tetradymite-type Bi2Se2Te, Re_Bi, 1 out of 14 by OFR2 => net spin moment of the cell 2.002 μB, largest spin moment on one atom 1.430 μB
In3Al2As2Sb3 (space group R3m), Sn_Sb (site 1 of 3), 16.7% Sn doping by r2SCAN (remark: doubtful) => net spin moment of the cell 0.276 μB, largest spin moment on one atom 0.091 μB
TiSe5 (space group Cmcm), Bi_Se (3-fold site), 3.33% Bi doping by r2SCAN0 (remark: doubtful) => net spin moment of the cell 0.000 μB, largest spin moment on one atom 0.269 μB
Pb3O4 (space group Pbam), Ir substituting for Pb (site 1 of 2), 1 in 12 by HLE16 => net spin moment of the cell 0.997 μB, largest spin moment on one atom 0.620 μB